Calculated properties

isolated system of one neutral phosphorus atom and one neutral hafnium atom, lowest state identified, atoms colliding head-on, vs. initial relative kinetic energy | scalar-relativistic Hartree-Fock (remark: not checked against measurements; lacks spin-orbit coupling, which matters here) | distance of closest approach r_0 at E = 1 eV 1.874 Å | distance of closest approach r_0 at E = 3 eV 1.787 Å | distance of closest approach r_0 at E = 10 eV 1.590 Å | distance of closest approach r_0 at E = 30 eV 1.337 Å | distance of closest approach r_0 at E = 100 eV 1.050 Å | distance of closest approach r_0 at E = 300 eV 0.805 Å
ZnO (space group P63mc) doped with 2.6×10²¹ cm⁻³ Hf (6.25% of the Zn sublattice), periodic dopants in charge state q = 0, undoped lattice parameters from r2SCAN | r2SCAN (remark: not checked against measurements) | mean Δa/a_0 (free cell) 1.214 % | lattice strain parallel to c on releasing the cell constraint 0.579 % | lattice strain perpendicular to the c axis upon cell relaxation 1.531 % | Δa/a per unit doping concentration 4.59 Å3 | theoretical ΔE_g from dopant-induced strain only -0.042 eV
isolated system of one neutral beryllium atom and one neutral argon atom, lowest state found, referenced to the free atoms | scalar-relativistic CCSD(T) (remark: not checked against measurements) | pair interaction energy at an interatomic distance of 3.5 Å 0.013 eV
alpha-AlF₃, As incorporated on the Al sublattice (AsAl) | r2SCAN | unpaired electron number in the q = +2 state 0.0 | unpaired electron number in the q = 0 state 0.0 | unpaired electron number in the q = -1 state 1 | unpaired electron number in the q = -2 state 0.0 | unpaired electron number in the q = -3 state 1 | m_loc(As), q = -1, PAW-sphere projection 0.48 μB